| Formula | Symmetry | Method | Formation energy [eV per atom] |
|---|---|---|---|
| monoclinic Ta12MoO33 | C2 | hybrid DFT (HSE06) | -2.9 |
| Ca2LaGe4 | Immm | DFT (r2SCAN) | -0.7 |